{"formula": "Ba2CdSe3", "sg": "Pnma", "xc": "DFT (PBEsol)", "net magnetic moment [μB per atom]": 0.0}
{"formula": "V2GeC MAX phase", "xc": "r2SCAN meta-GGA", "net magnetic moment [μB per atom]": 0.0}
{"formula": "Bi2MgO5", "sg": "#61", "xc": "HSE06 hybrid DFT", "net magnetic moment [μB per atom]": 0.0}
{"formula": "Sr2SeS", "sg": "R-3m", "xc": "r2SCAN meta-GGA", "net magnetic moment [μB per atom]": 0.0}
{"formula": "Ca7PbHf12O32", "sg": "#8", "xc": "r2SCAN meta-GGA", "net magnetic moment [μB per atom]": 0.0}
{"formula": "GdMgNi4", "sg": "#216", "xc": "r2SCAN meta-GGA", "net magnetic moment [μB per atom]": 1.1}
{"formula": "Sc3AsTe2", "sg": "#166", "xc": "r²SCAN+rVV10", "net magnetic moment [μB per atom]": 0.0}
{"formula": "MnSbSe4", "sg": "#12", "xc": "optB86b-vdW", "remark": "the magnetic order is undecided", "net magnetic moment [μB per atom]": 0.4}
{"formula": "BeSiAsP", "sg": "#9", "xc": "r2SCAN meta-GGA", "net magnetic moment [μB per atom]": 0.0}
{"formula": "SrLa2Sc2O7", "sg": "#139", "xc": "HSE06 hybrid DFT", "net magnetic moment [μB per atom]": 0.0}
{"formula": "NaSr3NbO6", "sg": "#167", "xc": "r²SCAN+rVV10", "net magnetic moment [μB per atom]": 0.0}
{"formula": "Sc4V23FeGe24", "sg": "C2", "xc": "DFT (PBEsol)", "net magnetic moment [μB per atom]": 0.0}
{"formula": "Y2TeS", "sg": "#160", "xc": "r2SCAN meta-GGA", "net magnetic moment [μB per atom]": 0.0}
{"formula": "NbPdB", "sg": "Cmcm", "xc": "r2SCAN meta-GGA", "net magnetic moment [μB per atom]": 0.0}
{"formula": "face-centered cubic Pr", "xc": "r2SCAN meta-GGA", "remark": "4f moments left out", "net magnetic moment [μB per atom]": 0.0}
{"formula": "Zn3W2O9", "sg": "#11", "xc": "HSE06 hybrid DFT", "net magnetic moment [μB per atom]": 0.0}
{"formula": "Ta4Nb3Pt", "sg": "P4/mmm", "xc": "r2SCAN meta-GGA", "net magnetic moment [μB per atom]": 0.0}
{"formula": "Ra2Ac2O5", "sg": "Cmce", "xc": "HSE06 hybrid DFT", "net magnetic moment [μB per atom]": 0.0}
{"formula": "ZnPt7(SO4)8", "sg": "#2", "xc": "HSE06 hybrid DFT", "net magnetic moment [μB per atom]": 0.0}
{"formula": "TaNi5Cu2", "sg": "#139", "xc": "r2SCAN meta-GGA", "net magnetic moment [μB per atom]": 0.0}
{"formula": "Zr7In3N2", "sg": "#65", "xc": "DFT (PBEsol)", "net magnetic moment [μB per atom]": 0.0}
{"formula": "Al5O7(OH)", "sg": "#186", "xc": "HSE06 hybrid DFT", "net magnetic moment [μB per atom]": 0.0}
{"formula": "Ca16N8IF7", "sg": "P-1", "xc": "HSE06 hybrid DFT", "net magnetic moment [μB per atom]": 0.0}
{"formula": "Sr3Pd3In", "sg": "#63", "xc": "r2SCAN meta-GGA", "net magnetic moment [μB per atom]": 0.0}
{"formula": "Ba15CrP48", "sg": "#1", "xc": "r²SCAN+rVV10", "remark": "the magnetic order is undecided", "net magnetic moment [μB per atom]": 0.1}
{"formula": "BaRh3Ge2", "sg": "Imma", "xc": "DFT (PBEsol)", "net magnetic moment [μB per atom]": 0.0}
{"formula": "Mg4Hg11MoSe16", "sg": "#42", "xc": "r²SCAN+rVV10", "net magnetic moment [μB per atom]": 0.0}
{"formula": "inverse spinel NiFe2O4", "sg": "#74", "experimental value": "NiFe2O4 (Fd-3m): saturation moment per atom = 0.317 μB", "xc": "r²SCAN+rVV10", "net magnetic moment [μB per atom]": 0.3}
{"formula": "Li4MnW3O12", "sg": "#3", "xc": "r²SCAN+U", "net magnetic moment [μB per atom]": 0.0}
{"formula": "Sr16ZrSn15O48", "sg": "#87", "xc": "HSE06 hybrid DFT", "net magnetic moment [μB per atom]": 0.0}
{"formula": "NaCH2ON5·2H2O", "sg": "#15", "xc": "r2SCAN meta-GGA", "net magnetic moment [μB per atom]": 0.0}
{"formula": "Li2PbGeO4", "sg": "#121", "xc": "HSE06+D3", "net magnetic moment [μB per atom]": 0.0}